{"formula": "ZrRb2SeS2", "sg": "Cmcm, #63", "xc": "r2SCAN+rVV10", "elastic tensor component C11 [GPa]": 34.1, "elastic tensor component C12 [GPa]": 17.7, "elastic tensor component C13 [GPa]": 9.3, "elastic tensor component C22 [GPa]": 51.0, "elastic tensor component C23 [GPa]": 19.1, "elastic tensor component C33 [GPa]": 69.1}
{"formula": "cubic ReO3", "xc": "r²SCAN", "elastic tensor component C11 [GPa]": 686, "elastic tensor component C12 [GPa]": 57.8, "elastic tensor component C44 [GPa]": 74.8, "lab value": "C11 = 570 GPa (ReO3 type, single crystal, 303 K, free vibration resonance), C12 = 7 GPa (ReO3 type, single crystal, 303 K, free vibration resonance), C44 = 68 GPa (ReO3 type, single crystal, 303 K, free vibration resonance)"}
{"formula": "Au3GeSb2", "sg": "I4/mmm, #139", "xc": "r²SCAN", "ρλ along the worst axis [×10⁻¹⁶ Ω m²]": 16.8}
{"formula": "AgTi4Si4", "sg": "C2/m, #12", "xc": "r²SCAN", "Ti 3d PDOS at EF (states/eV/Ti atom)": 0.88, "Ag 4d PDOS at EF (states/eV/Ag atom)": 0.078, "Si 3p PDOS at EF (states/eV/Si atom)": 0.081}
{"formula": "AlFe5Nb2B2", "sg": "P4/mbm, #127", "xc": "r²SCAN", "electronic DOS at the Fermi energy [per eV per atom]": 0.29}
{"formula": "Cr2SiB2", "sg": "Cmmm, #65", "xc": "r²SCAN", "CIE L*": 80, "a* coordinate in CIELAB color space": -1, "yellowness (b*)": 4, "CIELAB chroma": 4}
{"formula": "Au6Zn", "sg": "R-3m", "xc": "r²SCAN", "volume-normalised absorption cross-section of a small spherical particle in water over 400–700 nm [μm²/μm³]": 36, "volume-normalised absorption cross-section of a small spherical particle in water over 700–1350 nm [μm²/μm³]": 0.56}
{"formula": "Sn2ZnBa", "sg": "Cmcm, #63", "xc": "r²SCAN", "ε2 at 0.5 eV excluding the intraband (Drude) term": 39, "ε2 at 0.75 eV excluding the intraband (Drude) term": 32, "ε2 at 1 eV excluding the intraband (Drude) term": 23, "ε2 at 1.25 eV excluding the intraband (Drude) term": 17, "ε2 at 1.5 eV excluding the intraband (Drude) term": 16, "ε2 at 2 eV excluding the intraband (Drude) term": 17}